DFT results

Within r²SCAN+U, Ni2FeSbO6 (R3) is found to have a K_0 of 195 GPa.
Within r²SCAN+U, NiGeO3 (R-3) is found to have a K_0 of 216 GPa.
the Nb-Zn compound NbZn5 (Cmmm) was studied in r2SCAN meta-GGA, where its K_0 equals 118 GPa.
D019 Sc3In was studied in r2SCAN meta-GGA, where its K_0 equals 68 GPa.